SrCu2Si2 in I4/mmm by PBEsol => ρ × λ parallel to the c axis 9.992 10⁻¹⁶ Ω m²
Zr2Pt2GaAl in P-6m2 by PBEsol => ρ × λ parallel to the c axis 4.734 10⁻¹⁶ Ω m²
SrIrNiP2 in I-4m2, keeping the CaIrNiP2 lattice by PBEsol => ρ × λ parallel to the c axis 11.80 10⁻¹⁶ Ω m²
LuLaC2 in R-3m, keeping the LuLaO2 lattice by r2SCAN => ρ × λ parallel to the c axis 6.540 10⁻¹⁶ Ω m²